Calculated properties

1. rutile-type VF₂, under biaxial strain of -0.5% in the (001) plane: MACE-MPA-0 (machine-learned potential) (remark: without LO-TO splitting) maximum zone-center phonon frequency (no LO-TO splitting) 429 cm^-1
2. Sc₂CuInO₄ (P-6m2, no. 187): DFT-r2SCAN lowest optical phonon frequency at Γ (imaginary shown as negative) 47.82 cm^-1
3. Mg₂Pt (Fm-3m, no. 225): DFT-PBEsol (remark: doubtful) average band velocity magnitude at EF 9.758 10⁵ m/s
4. BiInS₂ (P-6m2, no. 187): DFT-PBEsol cell volume per atom 28 A^3/atom
5. Ti3InN (Pm-3m), +0.75% uniaxial strain along [110]: SevenNet-0+D3(BJ) (machine-learned potential) (remark: without LO-TO splitting) maximum zone-center phonon frequency (no LO-TO splitting) 339 cm^-1
6. Th2N2Se (I4/mmm), on the lattice of Th2N2Te: mBJ mh* (harmonic average over directions) 0.550 m₀
7. Ru3Co3Ni (R3m), -1.5% uniaxial strain along [0001]: DFT-PBEsol average transverse strain 0.305 %
8. TiZrPb₂O₆ (P4mm, no. 99): MACE-MPA-0+D3(BJ) (machine-learned potential) enthalpy of formation -2.6 eV atom⁻¹